DFT results

r2SCAN ΔSCF on r2SCAN+rVV10 geometries run on Si(100)-(2×1), with one H on each dimer atom, B atom (bonded to 4 H, and to Si of the surface) of intact adsorbed BH3, coverage 0.85 per nm² (remark: its lab check passed, but had no case like this) finished: BE(B 1s) relative to E_vac of the surface prior to adsorption (single-line experimental calibration) = 192.99 eV
PBEsol ΔSCF on r2SCAN+rVV10 geometries run on NiAl(110) (clean surface), B atom (bonded to 3 H, and to 2 Ni and Al of the surface) of intact adsorbed BH3, θ = 1.08 nm⁻² (remark: its lab check passed, but had no case like this) finished: B 1s binding energy (referenced to the Fermi level, calibrated to one measured line) = 188.37 eV
r2SCAN ΔSCF on r2SCAN+rVV10 geometries run on AlN(0001), with NH2 on three in four of the top Al atoms and NH3 on the rest, B atom (bonded to 3 F, and to N of the surface) of intact adsorbed BF3, coverage 1.00 per nm² (remark: its lab check passed, but had no case like this; the slab has an unscreened polarization field; the slab's own field lowers the top's lines by roughly 0.55 eV against the substrate's) finished: BE(B 1s) relative to E_vac of the surface prior to adsorption (single-line experimental calibration) = 197.61 eV
r2SCAN ΔSCF on r2SCAN+rVV10 geometries run on OH-terminated amorphous SiO2 (4.1 OH nm⁻²), B atom (in BCl2; bonded to 2 Cl, and to O of the surface) of the adsorbed product of the step O-H* + BCl3 → O-BCl2* + HCl, θ = 0.69 nm⁻² (remark: its lab check passed, but had no case like this; one small patch, and a learned potential made the glass; the surface is metastable, as it has a lower form; the product may have lower forms) finished: BE(B 1s) relative to E_vac of the surface prior to adsorption (single-line experimental calibration) = 199.40 eV
PBEsol ΔSCF on r2SCAN+rVV10 geometries run on hydroxylated monoclinic HfO2(-111), with 2.3 terminal OH and 2.3 bridging OH per nm², B atom (in B2H6; bonded to 3 H, and to O of the surface) of reacted B2H6 (rearranged), coverage 0.76 per nm² (remark: its lab check passed, but had no case like this; other products may be lower) finished: BE(B 1s) relative to E_vac of the surface prior to adsorption (single-line experimental calibration) = 195.70 eV
PBEsol ΔSCF on r2SCAN+rVV10 geometries run on p(2×2)-O/Ir(111) (0.25 ML, fcc hollow), B atom (in B2H4; bonded to 4 H and B) of reacted B2H6 (split into B2H4 (on Ir and O) and 2 × H (on Ir)), θ = 0.98 nm⁻² (remark: its lab check passed, but had no case like this; other products may be lower) finished: B 1s binding energy (referenced to the Fermi level, calibrated to one measured line) = 188.25 eV
r2SCAN ΔSCF on r2SCAN+rVV10 geometries run on unpassivated germanium (100) in the p(2×2) tilted-dimer structure, B atom (in B2H6; bonded to 3 H, and to Ge of the surface) of reacted B2H6 (rearranged), θ = 0.78 nm⁻² (remark: its lab check passed, but had no case like this; other products may be lower) finished: BE(B 1s) relative to E_vac of the surface prior to adsorption (single-line experimental calibration) = 193.12 eV
PBEsol ΔSCF on r2SCAN+rVV10 geometries run on adsorbate-free Mo(110), B atom (in B2H5; bonded to 3 H and B, and to 3 Mo of the surface) of reacted B2H6 (split into B2H5 (on Mo) and H (on Mo)), θ = 0.89 nm⁻² (remark: its lab check passed, but had no case like this; other products may be lower) finished: B 1s binding energy (referenced to the Fermi level, calibrated to one measured line) = 189.36 eV
PBEsol ΔSCF on r2SCAN+rVV10 geometries run on bare RuAl(110), B atom (bonded to 3 H, and to 2 Ru and Al of the surface) of intact adsorbed BH3, coverage 1.00 per nm² (remark: its lab check passed, but had no case like this; partly dissociated, with a bond stretched by over 18%) finished: B 1s binding energy (referenced to the Fermi level, calibrated to one measured line) = 189.11 eV
r2SCAN ΔSCF on r2SCAN+rVV10 geometries run on bare Ru(0001), B atom (bonded to 3 Cl, and to 3 Ru of the surface) of intact adsorbed BCl3, coverage 0.99 per nm² (remark: its lab check passed, but had no case like this; at best metastable, as a reacted form is lower) finished: B 1s binding energy (referenced to the Fermi level, calibrated to one measured line) = 191.76 eV
RPBE ΔSCF on r2SCAN+rVV10 geometries run on bare, unpassivated NiSi(010) (space group No. 62, Pnma setting, b shortest), B atom (in BCl2; bonded to 2 Cl, and to 2 Si of the surface) of reacted BCl3 (split into BCl2 (on Ni and Si) and Cl (on Si)), θ = 0.89 nm⁻² (remark: its lab check passed, but had no case like this; the thin slab distorts; the surface is metastable, as it has a lower form; other products may be lower) finished: B 1s binding energy (referenced to the Fermi level, calibrated to one measured line) = 189.82 eV
PBEsol ΔSCF on r2SCAN+rVV10 geometries run on F-terminated amorphous Al2O3 (7.2 F nm⁻²), B atom (in BCl2; bonded to 2 Cl, and to O of the surface) of reacted BCl3 (split into BCl2 (on O) and Cl (on Al)), θ = 0.90 nm⁻² (remark: its lab check passed, but had no case like this; one small patch, and a learned potential made the glass; the surface is metastable, as it has a lower form; other products may be lower) finished: BE(B 1s) relative to E_vac of the surface prior to adsorption (single-line experimental calibration) = 199.18 eV